| compound | space group | case | theory | volume per atom [Å³/atom] |
|---|---|---|---|---|
| cubic rubidium tribromoplumbate | No. 221 | pressurized to 2 GPa | r²SCAN | 38.1 |